Computed values

crystal; case; theory; remark; result
O-site N dopant in a-InGaZnO4; O site with Zn–O = 1.97 Å and In–O = 2.06, 2.20, 2.21 Å before defect formation; r2SCAN; "a learned potential made the glass; not checked against measurements, and a related check on crystals missed; the RPA puts such levels lower in energy; one site in one model"; transition level below conduction band (+1/-1) 1.18 eV
SiFCH3* → CH3* + SiF* on Si-terminated RhSi(011) (MnP-type, b < a < c); -; RPBE//rev-vdW-DF2; not checked against measurements; reaction energy (each species adsorbed separately) -0.07 eV
CH3N(CH2)NH2* → CH3NCH2* + NH2* on Mo(110); -; harmonic transition-state theory on rev-vdW-DF2; this method missed its lab check on barriers; "log10 of the forward rate constant in s⁻¹ (200 °C) 10.4; log10 of the forward rate constant in s⁻¹ (300 °C) 10.9; log10 of the forward rate constant in s⁻¹ (400 °C) 11.3; log10 of the backward rate constant in s⁻¹ (300 °C, per site at unit coverages) -10.8"
gas-phase dissociative ionization e⁻ + SiF2(OtBu) → SiF2⁺ + OtBu + 2 e⁻; -; B2GP-PLYP-D3(BJ)//ωB97X-D3(BJ); not checked against measurements; thermochemical threshold energy at 0 K 13.68 eV
the gas-phase ion-pair formation e⁻ + Cu(NH2) → Cu⁺ + NH2⁻ + e⁻; -; CCSD(T)//ωB97X-D3(BJ); not checked against measurements; thermochemical threshold energy at 0 K 9.67 eV
splitting of chemisorbed SiFI3 into adsorbed SiFI2 and an iodine adatom on Si-terminated C54-type TiSi2(111); -; harmonic transition-state theory on RPBE//rev-vdW-DF2; the reactant is unbound in this method, so this means little; "log10 of the forward rate constant in s⁻¹ (200 °C) 10.8; log10 of the forward rate constant in s⁻¹ (300 °C) 11.1; log10 of the forward rate constant in s⁻¹ (400 °C) 11.3"
bare Co(0001); "O atom (bonded to 3 Co of the surface; one of 2 alike) of reacted O2 (split into 2 × O (on Co)), coverage 1.19 per nm²"; r2SCAN ΔSCF on r2SCAN+rVV10 geometries; "not checked against measurements; other products may be lower"; "core-level O 1s binding-energy shift (relative to O bonded to 2 H in gaseous H2O, after adding the adsorbate-free surface's work function) -5.68 eV; initial-state part of the O 1s shift (relative to O bonded to 2 H in gaseous H2O, after adding the adsorbate-free surface's work function) 0.72 eV; final-state (screening) part of the O 1s shift (relative to O bonded to 2 H in gaseous H2O, after adding the adsorbate-free surface's work function) -6.40 eV"
the reaction CF2O* → CF2* + O* on W(110); -; rev-vdW-DF2; not checked against measurements; reaction energy (each species adsorbed separately) -1.19 eV